{"formula": "AuAgBa4O6", "sg": "Cmcm", "case": "Au_Ba center, site 8g at 0.15 0.93 0.25", "xc": "r2SCAN with HSE06 band edges", "remark": "further charges may be stable", "emission width at 300 K (electron capture at charge 0) [eV]": 0.38}